Calculated properties

## amorphous InGaZnO₄ surface with 6.9 OH groups per nm², band of the bend of NH bonded to C and Si (mixed with the antisymmetric deformation of CH3 bonded to C; the higher in wavenumber of 2 such; one mode per cell) at the reacting site before the step O-SiH2(NHtBu)* + H2O → O-SiH2(OH)* + tBuNH2 (earlier: SiH2(NHtBu)2 binds at O-H and loses NHtBu as tBuNH2), cell area 1.2 nm²
r2SCAN+rVV10 results
remark: such values missed their lab check in r2SCAN+rVV10; one small patch, and a learned potential made the glass
ν̃_harm: 1437 cm^-1

## oxidation of the Ge–Si bond in the SiGe cluster model GeH₂F-SiH₃ by HO₂⁻ in water, extra explicit H2O: 3, etchant: 1 mol/L, reaction type: multistep oxidation
ωB97M-V/C-PCM//B3LYP-D4 results
remark: this method missed its lab check
free energy of intermediate 1 (adduct) at 25 °C with respect to the separated reactants: 8.4 kJ/mol
relative free energy of the second intermediate (reference: separated reactants), bond not yet broken, 25 °C: -21.6 kJ/mol
ΔG_rel(INT3) vs. separated reactants, bond broken with nothing in its place, 25 °C: -22.3 kJ/mol
Gibbs energy of the fourth transition state relative to the separated reactants (Ge-O forms and O-O breaks, 25 °C): 9.8 kJ/mol
free energy of the product complex with respect to the isolated reactants at 25 °C: -480.6 kJ/mol